Formula, Functional, Remark, Electron barrier [eV], Hole barrier [eV]
W on Ga2AsSb(001), r²SCAN with HSE06 band edges, this method failed a lab check: a barrier's change between two contacts on one III–V crystal; this method failed a lab check: a barrier's change between two nitrides or other such compounds on Si or Ge, 0.17, 0.24